{"compound": "low-density amorphous structure of InGaZnO4 at 4.75 grams per cubic centimetre", "system": "O atom (bonded to 2 In and 1 Zn at 2.00 to 2.09 Å), no defects, quench #6", "method": "r²SCAN", "remark": "such values missed their lab check; a learned potential made the glass", "electric quadrupole coupling constant C_Q of the O-17 nucleus [MHz]": 4.77, "asymmetry parameter of the nuclear quadrupole interaction": 0.14}